Simulation summary

When the WInO$_{4}$(331) surface (Cmmm) (O-terminated, with InWO$_{2}$ beneath, from the bulk band edges) is calculated with r2SCAN+U, the electron affinity is 4.69 eV. When the SnCuEr(21-30) surface (P6$_{3}$/mmc) (terminated by half a plane of Er, with CuSn beneath) is calculated with r²SCAN, the E$_{vac}$ − E$_{F}$ is 3.59 eV. When the (101) surface of ZrSeS2 (P21/m) (ending in S over ZrS, Se and S, from the bulk band edges) is calculated with HSE06, the E$_{vac}$ − E$_{VBM}$ is 5.53 eV. We ran r2SCAN+rVV10 on the random-alloy phase of MgTeSe (Se content 37.5%) (P6$_{3}$mc) and found that its cell volume per atom is 30.4 Å³ per atom.